DFT results

| Compound | Symmetry | System | Method | Remark | Result |
|---|---|---|---|---|---|
| TlAlPo2 | I4/mcm | - | vdW-DF-cx | - | VRH shear modulus G 15.64 GPa; isotropic Young's modulus in the Voigt–Reuss–Hill (VRH) scheme 39.52 GPa; single-crystal elastic constant C11 39.71 GPa; single-crystal elastic constant C12 19.75 GPa; single-crystal elastic constant C13 18.10 GPa; single-crystal elastic constant C33 62.87 GPa |
| tetragonal IrCoPtAl | P4mm, No. 99 | - | SCAN+rVV10 | - | mean density of states in a window of roughly ±0.2 eV centred on EF 0.521 states/eV per atom; average vF 4.399 10⁵ m/s; degree of spin polarisation around EF -34.68 %; largest on-site spin moment 2.193 μ_B |
| cubic Mg₄AlTaO₈ | F-43m, No. 216 | substitutional W impurity at the Ta site, 1 out of 4 | MS-B86bl | - | total magnetic moment per cell 0.998 μ_B; largest on-site spin moment 0.732 μ_B |
| monoclinic WMo₂S₆ | Cm, No. 8 | freestanding sheet, 2-layer-thick film | rev-vdW-DF2 | doubtful | EA 4.52 eV |